DFT results

Ru (P63/mmc), Cl-F pair (Cl off-centre on a vacant Ru site and F off-centre on a vacant Ru site), 96-site supercell, 2.94 Å apart, on lattice sites 3.79 Å apart, sharing no host neighbours, Cl beside 3 Ru, F beside 3 Ru by r2SCAN -> closest F-Ru contact 2.14 Å, off-centre shift of fluorine relative to its lattice site 0.74 Å